Compound  Case  Functional  Remark  ⟨Z*_aa⟩ of Bi [e]  Average Z*_bb(Bi) [e]  Average c-axis Born charge of bismuth [e]  ⟨Z*_aa⟩ of Ca [e]  Average Z*_bb(Ca) [e]  Average c-axis Born charge of calcium [e]
perovskite CaTiO3 with 2 Bi for Ca and 2 Sc for Ti in 8 formula units  one quasi-random cell, stress-free, space group P1, pseudocubic axes a ≤ b ≤ c  PBEsol on r2SCAN+rVV10 geometries  not checked against measurements  4.96  4.29  4.29  2.47  2.57  2.59